Calculated properties

r2SCAN with HSE06 band edges gives NdOCl (space group P4/nmm) a p-type limit of E_F − E_V of 0.99 eV and an n-type doping limit below the CBM of -0.20 eV.
DFT-r2SCAN gives LaMgGe(100) surface (space group P4/nmm) (LaMgGe termination above LaMgGe) an outward relaxation of surface La atoms relative to the slab center of -0.04 angstrom, an outward relaxation of surface Mg atoms relative to the slab center of 0.21 angstrom and an outward relaxation of surface Ge atoms relative to the slab center of -0.14 angstrom.
r2SCAN with HSE06 band edges predicts that interstitial H in BaLa2PtO5 (space group P4/mbm) (in the growth that favours it most) has a defect formation energy at mid-gap of 1.44 eV.
PBE0 predicts that Si on Hf's site next to interstitial H in HfO2 (space group Pca21) has a complex binding energy (energy released on pairing) for Si_Hf⁰ + Hᵢ¹⁺ → (Si_Hf-Hᵢ)¹⁺ of 0.82 eV and a complex binding energy (energy released on pairing) for Si_Hf⁰ + Hᵢ¹⁻ → (Si_Hf-Hᵢ)¹⁻ of 1.60 eV.
r2SCAN+rVV10 with HSE06 band edges predicts that the H vacancy in C₁₆H₁₀Cl₄O₆Zn (space group P-1) (2i position, fractional coordinates 0.5, 0.63, 0.51) has a (0/1-) charge transition level above the VBM of 2.13 eV and a (0/1-) charge transition level below the CBM of 2.15 eV.
DFT-r2SCAN predicts that MgWO₄(001) surface (space group P2/c) (O termination above O) has a mean in-plane tensile surface stress of 1.3 N/m.
DFT-r2SCAN predicts that CaLaTi2O6 (space group Pmn21) has a magnetisation μ_0M of 0.092 T and a spin polarisation at the Fermi level of 54 %.
DFT-HSE06 gives CuIrSiS₄(011) surface (space group Imma) (a half layer of Ir termination above Cu, from the bulk band edges) an ionization potential of 5.25 eV.
r2SCAN with HSE06 band edges predicts that Al substituting for Zr in HfZrO₄ (space group Cmmm) has a photoluminescence linewidth at 300 K for recombination of a conduction-band electron with the defect in charge state 0 of 0.72 eV.
r2SCAN+rVV10 predicts that Ba₂SiTe₄(10-1) surface (space group P2₁/m) (Ba termination above Te) has a mean in-plane tensile surface stress of 0.1 N/m.
DFT-HSE06 predicts that a random alloy of Ti₀.₆₂₅Zr₀.₃₇₅O₂ (space group Pbca) has a calculated band-gap energy of 4.20 eV.
r2SCAN+rVV10 predicts that the (101) surface of Cu2GaAlTe4 (space group I-4) (ending in Cu over Te, Cu, Te and Ga and, on the other side, ending in Te over Al) has a mean surface excess energy per unit area of 0.59 J m⁻² and an average tensile surface stress (τ_11 + τ_22)/2 of 0.1 N/m.
DFT-r2SCAN predicts that GdPdP (space group P6₃/mmc) has a magnetisation μ_0M of 1.43 T and a spin polarisation at the Fermi level of 68 %.
r2SCAN with HSE06 band edges predicts that the Ge vacancy in olivine-type Mg₂GeSe₄ (Δμ at the growth limit of lowest defect ΔH_f) (remark: further charges may be stable) has a defect formation energy at mid-gap of 2.13 eV.
DFT-r2SCAN predicts that Ba₄Y₂Cu₅FeO₁₄(110) surface (space group Cmmm) (a half layer of Ba termination above CuO and O and, on the other side, a half layer of Ba termination above O, O and YFe) has a mean surface excess energy per unit area of 1.09 J m⁻² and an average tensile surface stress (τ_11 + τ_22)/2 of 1.4 N/m.
DFT-r2SCAN predicts that the (010) surface of Mn2SnS4 (space group Cmmm) (ending in half a plane of SnS2 over Mn2S2) has an outward relaxation of surface Sn atoms relative to the slab center of -0.25 angstrom and an outward relaxation of surface S atoms relative to the slab center of 0.02 angstrom.